Calculated properties

* the reaction CH3OH* → CH2OH* + H* on Ir(111) precovered with 7.8 CO per nm², 1.03 nm² cell: rev-vdW-DF2 (remark: the layer rearranges into a higher form than its reference, and a lower one may exist) C–H distance in the transition state, breaking bond 1.51 angstrom, modulus of the imaginary harmonic frequency of the transition structure on a rigid slab 815 cm-1, q_ads(TS), net Bader charge 0.13 e, ZPE difference between transition state and initial state -0.15 eV
* the reaction HCHO* → HCO* + H* on Al-terminated D023-ZrAl3(110): rev-vdW-DF2 C–H distance in the transition state, breaking bond 1.83 angstrom, modulus of the imaginary harmonic frequency of the transition structure on a rigid slab 726 cm-1, q_ads(TS), net Bader charge -1.90 e, ZPE difference between transition state and initial state -0.18 eV
* reaction Ru(CH3)Cp(CO)2* → Ru(cyclo[CCHCHCHCH])(CH3)(CO)2* + H* on Ru(0001) precovered with 7.5 CO per nm², surface cell area 1.59 nm²: rev-vdW-DF2 C–H distance in the transition state, breaking bond 1.52 angstrom, modulus of the imaginary harmonic frequency of the transition structure on a rigid slab 915 cm-1, q_ads(TS), net Bader charge -0.73 e, ZPE difference between transition state and initial state -0.17 eV
* surface reaction CH3CH2OH* → CH3CHOH* + H* on the (111) face of rhodium at an initial methylcyclopentadienyl (MeCp) coverage of 1.9 nm⁻², surface cell area 1.57 nm²: rev-vdW-DF2 C–H distance in the transition state, breaking bond 1.54 angstrom, modulus of the imaginary harmonic frequency of the transition structure on a rigid slab 883 cm-1, q_ads(TS), net Bader charge -0.04 e, ZPE difference between transition state and initial state -0.18 eV
* reaction Ti(N(CH3)2)4* → Ti(CH3NCH2)(N(CH3)2)3* + H* on Si/Ti-terminated Ti5Si3(0001): rev-vdW-DF2 (remark: the program warned about an electronic state) C–H distance in the transition state, breaking bond 1.44 angstrom, modulus of the imaginary harmonic frequency of the transition structure on a rigid slab 762 cm-1, q_ads(TS), net Bader charge -0.78 e, ZPE difference between transition state and initial state -0.20 eV
* the reaction cyclo[CH2CH2CH2CH2CH]* → cyclo[CH2CH2CH2CHCH]* + H* on Pt(111): rev-vdW-DF2 C–H distance in the transition state, breaking bond 1.50 angstrom, modulus of the imaginary harmonic frequency of the transition structure on a rigid slab 725 cm-1, q_ads(TS), net Bader charge 0.25 e, ZPE difference between transition state and initial state -0.12 eV
* reaction Ru(Me-amd)2(CO)2* → Ru(CH3NC(CH3)NCH2)(Me-amd)(CO)2* + H* on Al-terminated RuAl(100) precovered with 4.3 C2H5 per nm², 1.61 nm² cell, Me-amd: N,N'-dimethylacetamidinate: rev-vdW-DF2 C–H distance in the transition state, breaking bond 1.52 angstrom, modulus of the imaginary harmonic frequency of the transition structure on a rigid slab 1350 cm-1, q_ads(TS), net Bader charge -2.41 e, ZPE difference between transition state and initial state -0.18 eV
* CH3NC(CH3)O* + O* → CH3C(O)NCH2* + OH* step on the (111) surface of Ni: rev-vdW-DF2 (remark: the program warned about an electronic state) C–H distance in the transition state, breaking bond 1.67 angstrom, H-O bond length in the transition state (forming bond) 1.06 angstrom, modulus of the imaginary harmonic frequency of the transition structure on a rigid slab 484 cm-1, q_ads(TS), net Bader charge -1.03 e, ZPE difference between transition state and initial state -0.14 eV
* the reaction CH3CH(CH3)OH* → CH3C(CH3)OH* + H* on Mo(110) precovered with 5.3 Br per nm², 1.12 nm² cell: rev-vdW-DF2 (remark: the layer rearranges into a higher form than its reference, and a lower one may exist) C–H distance in the transition state, breaking bond 1.72 angstrom, modulus of the imaginary harmonic frequency of the transition structure on a rigid slab 776 cm-1, q_ads(TS), net Bader charge -0.29 e, ZPE difference between transition state and initial state -0.21 eV
* reaction Ni(dmap)2* → Ni(CH3N(CH3)CH2C(CH3)O)(dmap)* + H* on Al/Ni-terminated NiAl(110) precovered with 1.2 dmap per nm², 1.64 nm² cell, dmap: 1-dimethylamino-2-propoxide: rev-vdW-DF2 (remark: the layer has a lower arrangement that the search missed; the search may have missed a lower arrangement of the layer) C–H distance in the transition state, breaking bond 2.44 angstrom, modulus of the imaginary harmonic frequency of the transition structure on a rigid slab 206 cm-1, q_ads(TS), net Bader charge -1.31 e, ZPE difference between transition state and initial state -0.23 eV
* Ni(CH2CHCH2)2(ads) → Ni(CH2CHCH2)(CH2CHCH)(ads) + H(ads) on Si-terminated NiSi2(111), CH2CHCH2-precovered at 5.2 nm⁻², surface cell area 1.15 nm²: rev-vdW-DF2 (remark: the layer has a lower arrangement that the search missed; the layer rearranges into a higher form than its reference, and a lower one may exist; the search may have missed a lower arrangement of the layer) C–H distance in the transition state, breaking bond 1.68 angstrom, modulus of the imaginary harmonic frequency of the transition structure on a rigid slab 845 cm-1, q_ads(TS), net Bader charge -1.41 e, ZPE difference between transition state and initial state -0.12 eV
* the reaction Ni(CH2CHCH2)2* → Ni(CH2CHCH2)(CH2CHCH)* + H* on Ni/Si-terminated NiSi(111) precovered with 5.2 Cl per nm², 1.16 nm² cell: rev-vdW-DF2 (remark: the barrier may be too high, as the path starts above the reactants' lowest state; the layer rearranges into a higher form than its reference, and a lower one may exist; the search may have missed a lower arrangement of the layer) C–H distance in the transition state, breaking bond 1.40 angstrom, modulus of the imaginary harmonic frequency of the transition structure on a rigid slab 1134 cm-1, q_ads(TS), net Bader charge -1.65 e, ZPE difference between transition state and initial state -0.14 eV
* the reaction CH* → C* + H* on Ni-terminated δ-Ni2Si(100) (axes b < a < c) precovered with 13.4 Si per nm², 1.05 nm² cell: rev-vdW-DF2 C–H distance in the transition state, breaking bond 1.62 angstrom, modulus of the imaginary harmonic frequency of the transition structure on a rigid slab 1271 cm-1, q_ads(TS), net Bader charge -2.34 e, ZPE difference between transition state and initial state -0.14 eV
* CH3N(CH3)CH2CH(O)N(CH3)CH3* dissociation to CH3N(CH3)CH(O)CHN(CH3)CH3* + H* at the (0001) surface of cobalt: rev-vdW-DF2 C–H distance in the transition state, breaking bond 1.50 angstrom, modulus of the imaginary harmonic frequency of the transition structure on a rigid slab 985 cm-1, q_ads(TS), net Bader charge -0.70 e, ZPE difference between transition state and initial state -0.15 eV
* CH3NH(ads) → CH2NH(ads) + H(ads) on Al-terminated Ni2Al3(10-11): rev-vdW-DF2 (remark: the barrier may be too low, as DFT didn't follow the whole path) C–H distance in the transition state, breaking bond 2.12 angstrom, modulus of the imaginary harmonic frequency of the transition structure on a rigid slab 95 cm-1, q_ads(TS), net Bader charge -0.93 e, ZPE difference between transition state and initial state -0.16 eV
* formation of CH3* and H* from CH4* on the Al/Co-terminated CoAl(110) slab with Al(CH3) preadsorbed at a surface density of 6.6 nm⁻², surface cell area 0.91 nm²: rev-vdW-DF2 (remark: the barrier may be too high, as the path starts above the reactants' lowest state) C–H distance in the transition state, breaking bond 1.48 angstrom, modulus of the imaginary harmonic frequency of the transition structure on a rigid slab 1003 cm-1, q_ads(TS), net Bader charge -0.26 e, ZPE difference between transition state and initial state -0.12 eV
* CH3CHCH2* → CH3CCH2* + H* on Al/Cu-terminated η2-CuAl(001) (axes b < c < a): rev-vdW-DF2 C–H distance in the transition state, breaking bond 1.96 angstrom, modulus of the imaginary harmonic frequency of the transition structure on a rigid slab 493 cm-1, q_ads(TS), net Bader charge -1.54 e, ZPE difference between transition state and initial state -0.17 eV